First-principles data

Na3Al(PO4)2 (C2/c) / r2SCAN / electronic permittivity 2.51 / lowest optical vibration 68 cm⁻¹ / highest vibration at Γ, with the longitudinal shift 1199 cm⁻¹ / polar coupling factor 1/ε∞ − 1/ε0 0.279
TlAgTe (Pnma) / r²SCAN+rVV10 / lowest optical vibration at Γ 22 cm⁻¹ / highest vibration at Γ, with the longitudinal shift 137 cm⁻¹